Simulation summary

WC predicts that AlGa₂ [#139] (in the InGa₂ lattice) (remark: doubtful) has an average band velocity magnitude at EF of 10.55 10⁵ m/s.
PBEsol gives Ru₂CoNi₂Al₃ [#160] (+3% axial strain in the [11̄00] direction) an average lateral strain of -0.958 %.
SevenNet-l3i5 (machine-learned potential) predicts that TiSiO4 [F-43m] has a G_VRH of 24.25 GPa, a Young's modulus (Voigt–Reuss–Hill average) of 67.55 GPa, a c11 of 126.2 GPa, a c12 of 94.51 GPa, a c44 of 32.29 GPa and a Voigt-Reuss-Hill Poisson ratio ν_VRH of 0.393.
MACE-MPA-0 (machine-learned potential) predicts that CdPb₄Se₃Te₂ [#8] has a K0 of 41 GPa.
r²SCAN predicts that Ge7Si [P-4m2] (-0.8% biaxial strain in the (001) plane) has a (001) out-of-plane strain of 0.580 %.
PBEsol gives LiCd₂GaTe₄ [#121] (in the LiCd₂InTe₄ lattice) a mean nearest-neighbor separation of 2.723 angstrom and a ⟨d⟩ from the Ga site to its 4 NNs of 2.658 angstrom.
PET-OMAD-S+D3(BJ) (machine-learned potential) predicts that InGa₂Se₃ [#12] has a lowest zone-centre optic mode frequency (negative when imaginary) of 45.26 cm⁻¹.
PBEsol gives Mn₃Co₂PtNi₂ [#42] (remark: doubtful) an a-axis lattice constant of 7.050 angstrom, a cell length b of 7.122 angstrom, a c-axis lattice parameter of 7.300 angstrom, a calculated density of 10.78 g/cm3 and a mean nearest-neighbor separation of 2.473 angstrom.